DFT results

| formula | space group | system | method | formation energy E_f [eV] |
|---|---|---|---|---|
| OsCl4 | Cmmm | V_Cl^{0} center (1-fold site), 30-atom cell, Os-rich | rVV10 | 1.60 |
| ordered Cd0.25Zn0.75Se0.5Te0.5 | R3m | V_Se^{0} center (next to 4 Zn), 32-atom cell, from the pure elements | DFT (PBEsol) | 3.28 |